Computed values

Task: estimate the r2SCAN-D4//ωB97X-D3(BJ) result for gaseous RhClF2 (remark: the singlet is spin-contaminated, so the true gap may be twice this).
Answer: energy of the singlet relative to the triplet 34.9 kJ/mol

Task: estimate the PW6B95-D3(BJ)//ωB97X-D3(BJ) result for gaseous Ni(CH3C(O)O)Cl (remark: the singlet is spin-contaminated, so the true gap may be twice this).
Answer: energy of the singlet relative to the triplet 34.7 kJ/mol

Task: estimate the PBE0-D3(BJ)//ωB97X-D3(BJ) result for gaseous ReCl4I (remark: the singlet is spin-contaminated, so the true gap may be twice this; strong spin-orbit coupling is left out).
Answer: energy of the singlet relative to the triplet 30.0 kJ/mol

Q: What does PW6B95-D3(BJ)//ωB97X-D3(BJ) give for gaseous Ir(HCOO)Cl2 (remark: the singlet is spin-contaminated, so the true gap may be twice this; strong spin-orbit coupling is left out)?
A: The energy of the singlet relative to the triplet is 26.4 kJ/mol.

Q: What does ωB97M-V//ωB97X-D3(BJ) give for gaseous Mo(CH3O)CpCl2?
A: The energy of the singlet relative to the triplet is 17.6 kJ/mol.

Task: estimate the PW6B95-D3(BJ)//ωB97X-D3(BJ) result for gaseous Mo((CH3)3CNH)I3 (remark: the singlet is spin-contaminated, so the true gap may be twice this).
Answer: energy of the singlet relative to the triplet 28.1 kJ/mol

Task: estimate the PW6B95-D3(BJ)//ωB97X-D3(BJ) result for gaseous MoClF3 (remark: the singlet is spin-contaminated, so the true gap may be twice this).
Answer: energy of the singlet relative to the triplet 36.0 kJ/mol

Q: What does PBE0-D3(BJ)//ωB97X-D3(BJ) give for gaseous RhCl5 (remark: the singlet is spin-contaminated, so the true gap may be twice this)?
A: The energy of the singlet relative to the triplet is 5.1 kJ/mol.